compound & symmetry & theory & result \\
\hline
LaCu₄P₃ & P4/nmm & r2SCAN meta-GGA & dimensionless electron–phonon coupling (EPC) strength λ 0.24; partial λ of the lowest three phonon branches relative to λ_tot 11 %; critical temperature for superconductivity 0.00 K; anisotropic Tc 0.00 K; phonon-enhanced Sommerfeld coefficient 3.6 mJ/(K² mol of formula units); N(EF) for both spins 0.15 per eV per atom \\
TaPt3 & Pmmn & PBEsol + SOC & dimensionless electron–phonon coupling (EPC) strength λ 0.37; partial λ of the lowest three phonon branches relative to λ_tot 20 %; critical temperature for superconductivity 0.14 K; anisotropic Tc 0.16 K; McMillan Tc 0.16 K; Allen–Dynes Tc 0.16 K \\
Ti6Ni7Al16 & Fm-3m & r2SCAN meta-GGA & dimensionless electron–phonon coupling (EPC) strength λ 0.30; partial λ of the lowest three phonon branches relative to λ_tot 31 %; critical temperature for superconductivity 0.00 K; anisotropic Tc 0.00 K; phonon-enhanced Sommerfeld coefficient 26 mJ/(K² mol of formula units); N(EF) for both spins 0.29 per eV per atom \\
EuCo₂Si₂ & I4/mmm & DFT (PBEsol) & electron-phonon coupling strength in the minority spin channel 0.27; electron–phonon transport coupling constant λtr for minority-spin carriers 0.27 \\